| crystal | space group | system | theory | average displacement of first-nearest-neighbor atoms away from the defect site [Å] | maximum change in position of a host atom [Å] |
|---|---|---|---|---|---|
| WMoGeSi3 | P21/m | neutral Si-on-W antisite, 24-atom cell | DFT (PBE) | 0.032 | 0.208 |